| Crystal | Space group | System | Theory | Remark | Result |
|---|---|---|---|---|---|
| carborundum | P63mc | B substituting for C at the (0001) triple Shockley-type stacking fault, (5,3) in Zhdanov notation,, 4H structure, Zhdanov symbol written toward the silicon face, -1 charge state, energy zero at its cubic site in the bulk on the lower-energy side of the polar stacking fault | PBEsol on rescaled r2SCAN geometries (VASP) | not checked against measurements; uncertain by about 0.01 eV from the potential step across the fault | site energy (0.9 Å from the fault's middle towards the cation face, in cubic stacking) 0.070 eV; site energy (1.6 Å from the fault's middle towards the anion face, in cubic stacking) 0.168 eV |
| germanium | Fd-3m | substitutional As on the Ge site at the (111) intrinsic stacking fault, charge state 0, carrier included as in heavily doped material, relative to the bulk site | PBEsol on rescaled r2SCAN geometries (VASP) | not checked against measurements | site energy (0.4 Å from the fault's middle, in hexagonal stacking) -0.033 eV; site energy (2.9 Å from the fault's middle, in hexagonal stacking) -0.023 eV |
| elemental silicon | Fd-3m | substitutional Pb on the Si site at the (111) intrinsic stacking fault, q = 0, with respect to the same defect in the bulk | PBEsol on rescaled r2SCAN geometries (VASP) | not checked against measurements | site energy (0.4 Å from the fault's middle, in hexagonal stacking) -0.080 eV; site energy (2.8 Å from the fault's middle, in hexagonal stacking) -0.061 eV |
| Al | Fm-3m | Ge on Al's site at the coherent twin boundary on (111), relative to its site in the bulk | PBEsol on rescaled r2SCAN geometries (VASP) | not checked against measurements | site energy (0.0 Å from the fault's middle, in hexagonal stacking) -0.054 eV; site energy (2.3 Å from the fault's middle, in cubic stacking) -0.011 eV |
| elemental ruthenium | Fm-3m | substitutional P on the Ru site at the (111) intrinsic stacking fault, vs. its position in the bulk host | r2SCAN (VASP) | not checked against measurements; the reference site may not be converged | site energy (1.1 Å from the fault's middle, in hexagonal stacking) 0.347 eV; site energy (3.2 Å from the fault's middle, in cubic stacking) 0.150 eV; site energy (5.4 Å from the fault's middle, in cubic stacking) -0.022 eV; site energy (9.8 Å from the fault's middle, in cubic stacking) -0.037 eV |
| gallium monoarsenide | F-43m | Cd substituting for Ga at the (111) coherent twin boundary, polar rotation twin boundary, defect charge -1, with respect to the same defect in the bulk on the lower-energy side | HSE06 on r2SCAN geometries (VASP) | not checked against measurements; uncertain by about 0.005 eV from the potential step across the fault | site energy (1.2 Å from the fault's middle towards the anion face, in hexagonal stacking) -0.025 eV; site energy (2.0 Å from the fault's middle towards the cation face, in cubic stacking) -0.004 eV |
| Ag | Fm-3m | Ga on Ag's site at the intrinsic stacking fault on (111), relative to its site in the bulk | PBEsol on rescaled r2SCAN geometries (VASP) | not checked against measurements | site energy (1.2 Å from the fault's middle, in hexagonal stacking) -0.036 eV; site energy (3.6 Å from the fault's middle, in cubic stacking) -0.012 eV |
| indium monophosphide | F-43m | substitutional Tl on the In site at the (111) intrinsic stacking fault, q = 0, with respect to the same defect in the bulk | PBEsol on rescaled r2SCAN geometries (VASP) | not checked against measurements | site energy (0.4 Å from the fault's middle towards the cation face, in hexagonal stacking) 0.010 eV; site energy (3.0 Å from the fault's middle towards the anion face, in hexagonal stacking) 0.001 eV |